Calculated properties

Formula & Space group & Case & Method & Remark & Result \\
\hline
Mg$_2$Ca$_6$O & #225 & - & hybrid DFT (HSE06) & - & electronic density of states near the Fermi level (within about 0.2 eV) 0.545 states/eV per atom \\
FePTe (0 0 1) surface & #14 & 13.7 Å film & DFT (PBEsol) & - & workfunction 4.69 eV \\
Ga$_4$NPAs$_2$ & #38 & As-site Si (Si$_{As}$), 1 in 8 & DFT (r2SCAN) & - & ΔE$_{sub}$ 1.57 eV \\
La3CSb & Pm-3m & - & r²SCAN+SOC & - & V/N 27.9 Å³ per atom \\
Mg2ScZn & F-43m & neutral Zn vacancy, 32-atom cell, from the pure elements & DFT (r2SCAN) & doubtful & defect formation enthalpy ΔH$_f$ 1.96 eV \\
Al3Ga3P5As & P1 & - & DFT (PBEsol) & - & K$_0$ 83 GPa \\
Ag$_4$Sc$_3$Ge$_2$ & #157 & neutral Ag-on-Sc antisite defect (Ag$_{Sc}$), 27-atom cell, from the pure elements & DFT (r2SCAN) & - & defect formation enthalpy ΔH$_f$ 2.50 eV \\
NiMo$_2$ & #140 & - & MACE-MPA-0 (machine-learned potential) & - & heat of formation 0.06 eV per atom \\